Computed values

Formula & Case & Theory & Remark & Result \\
\hline
amorphous gallium zinc oxide with an atomic Ga:Zn ratio of 1:1 & O atom (bonded to 2 Ga and 1 Zn; 3.21 Å from the defect) at interstitial H (charge -1; as H on metal; nearest metals Zn at 1.6 Å, Zn at 1.8 Å, Ga at 2.9 Å, Zn at 3.2 Å and Zn at 3.3 Å) & HSE06 on r²SCAN geometries & such values missed their lab check; a learned potential made the glass; usually not the lowest form at this charge & ¹⁷O quadrupolar coupling constant C_Q 5.59 MHz \\
amorphous gallium zinc oxide with an atomic Ga:Zn ratio of 2:1 & O atom (bonded to 2 Ga and 1 Zn at 1.84 to 1.95 Å), quenched, defect-free, sample ID 8 & HSE06 on r²SCAN geometries & such values missed their lab check; a learned potential made the glass & ¹⁷O quadrupolar coupling constant C_Q 5.42 MHz \\
amorphous Ga$_{2}$O$_{3}$ & O atom (bonded to 3 Ga; 2.68 Å from the defect) at interstitial H (charge -1; as H on metal; nearest metals Ga at 1.6 Å, Ga at 2.0 Å, Ga at 2.7 Å, Ga at 2.9 Å and Ga at 2.9 Å) & DFT (r2SCAN) & such values missed their lab check; a learned potential made the glass; usually not the lowest form at this charge & ¹⁷O quadrupolar coupling constant C_Q 5.39 MHz; EFG tensor asymmetry 0.26 \\
amorphous indium gallium oxide with an atomic In:Ga ratio of 1:5 & O atom (neighbours Ga at 1.84 Å (which has 4 O), Ga at 1.98 Å (3 O), In at 2.22 Å (6 O); 3.14 Å from the defect) at an O vacancy (charge 0; the missing O was bonded to 1 In and 2 Ga; nearest metals In at 1.8 Å, Ga at 1.8 Å, Ga at 3.0 Å, Ga at 3.1 Å and Ga at 3.5 Å) & HSE06 on r²SCAN geometries & such values missed their lab check; a learned potential made the glass & ¹⁷O quadrupolar coupling constant C_Q -5.09 MHz; EFG tensor asymmetry 0.87 \\
amorphous indium zinc oxide with an atomic In:Zn ratio of 2:1 & O atom (bonded to 2 In and 2 Zn; 3.57 Å from the defect) at an O vacancy holding one H (charge -1; as H on metal; the missing O was bonded to 3 In; nearest metals In at 1.8 Å, In at 2.1 Å, In at 2.7 Å, In at 3.5 Å and In at 3.6 Å) & LAK on r²SCAN geometries & such values missed their lab check; a learned potential made the glass; it may ionize in a larger cell; metals trap two of the electrons, and in HSE06 such forms are almost never as stable as charge +1; the sign means little, as η is near 1 & ¹⁷O quadrupolar coupling constant C_Q -3.36 MHz \\
InGaZnO$_{4}$ quenched into the amorphous state at 3 K ps⁻¹ & O atom (neighbours Ga at 2.11 Å (which has 5 O), In at 2.16 Å (5 O), In at 2.18 Å (5 O), In at 2.20 Å (6 O); 3.09 Å from the defect) at an O vacancy (charge +2; the missing O was bonded to 1 Ga and 2 Zn; nearest metals Zn at 2.1 Å, Ga at 2.1 Å, Zn at 2.9 Å, In at 2.9 Å and Ga at 3.1 Å) & DFT (r2SCAN) & such values missed their lab check; a learned potential made the glass; includes a lasting rearrangement of the glass & ¹⁷O quadrupolar coupling constant C_Q -1.49 MHz; EFG tensor asymmetry 0.81 \\
amorphous In-Ga oxide (In:Ga = 2:1) & O atom (bonded to 2 In and 1 Ga; 3.86 Å from the defect) at an O vacancy holding two H (charge 0; as two H on metals; the missing O was bonded to 1 In and 2 Ga; nearest metals Ga at 2.0 Å, Ga at 2.1 Å, In at 2.4 Å, In at 2.9 Å and Ga at 3.6 Å) & DFT (r2SCAN) & such values missed their lab check; a learned potential made the glass & ¹⁷O quadrupolar coupling constant C_Q 5.46 MHz; EFG tensor asymmetry 0.12 \\
amorphous In-Zn oxide (In:Zn = 1:3) & O atom (bonded to 2 In and 2 Zn; 2.79 Å from the defect) at interstitial H (charge -1; as a hydroxyl; nearest metals Zn at 2.4 Å, Zn at 2.7 Å, Zn at 2.7 Å, In at 2.8 Å and In at 2.9 Å) & LAK on r²SCAN geometries & such values missed their lab check; a learned potential made the glass; it may ionize in a larger cell; metals trap two of the electrons, and in HSE06 such forms are almost never as stable as charge +1; includes a lasting rearrangement of the glass; the sign means little, as η is near 1 & ¹⁷O quadrupolar coupling constant C_Q 2.02 MHz \\